Calculated properties

[DFT (PBEsol)] Y2ZnGeO6 (space group R-3) (remark: doubtful): hole effective mass (harmonic mean over directions) = 1.708 mₑ
[r²SCAN+D3(BJ)-ATM] Mg4CdZnO6 (space group C2/m): hole effective mass (harmonic mean over directions) = 1.068 mₑ
[DFT (r2SCAN)] Al6Sn5 (space group R-3c): hole effective mass (harmonic mean over directions) = 0.098 mₑ
[DFT (PBEsol)] CsK3Au2Bi2 (space group Pm) (remark: doubtful): hole effective mass (harmonic mean over directions) = 1.672 mₑ
[DFT (r2SCAN)] In3Al2P5 (space group I-4m2): hole effective mass (harmonic mean over directions) = 0.272 mₑ
[DFT (r2SCAN)] Na2NiBr5 (space group I4mm) (remark: doubtful: it relaxed to a cell whose proportions differ from the given one's by over 8%): hole effective mass (harmonic mean over directions) = 1.059 mₑ, largest local magnetic moment (spin contribution) = 0.937 Bohr magnetons
[mTASK] BaGaSb (space group P3m1): hole effective mass (harmonic mean over directions) = 0.316 mₑ
[r²SCAN+D3(BJ)-ATM] MgBeZn2Te4 (space group P3m1): hole effective mass (harmonic mean over directions) = 0.366 mₑ